{"formula": "Ba4Zn3CdO4Se4", "sg": "Pm", "xc": "PW91", "remark": "doubtful", "harmonic average of the effective mass of holes over crystal directions [m₀]": 0.679}